First-principles data

Y₂SiC₂N₆ (C2/m) by vdW-DF-C09 (remark: doubtful: the cell and its end members may not have kept one structure) -> energy relative to the composition-weighted average of Y₂C₃N₆ and Y₂Si₃N₆ in their C2/m forms 255.2 meV atom⁻¹